First-principles data

| crystal | case | functional | remark | binding energy (positive if bound) relative to interstitial F 4.1 Å into the amorphous HfO2 (Fermi level at the VBM of amorphous InGaZn4O7) [eV] | binding energy (positive if bound) relative to interstitial F 4.1 Å into the amorphous HfO2 (Fermi level at mid-gap of amorphous InGaZn4O7) [eV] | binding energy (positive if bound) relative to interstitial F 4.1 Å into the amorphous HfO2 (Fermi level at the CBM of amorphous InGaZn4O7) [eV] |
|---|---|---|---|---|---|---|
| near-interfacial V_O defect with one F atom added, a-HfO2 on a-InGaZn4O7 | in the amorphous HfO2, 0.2 Å away from interface 1 | HSE06 | one site in one model; the defect moves or rebonds away from this site; a lower structure may be missing; its depth differs with its charge; not checked against measurements | 0.05 | 0.05 | 0.05 |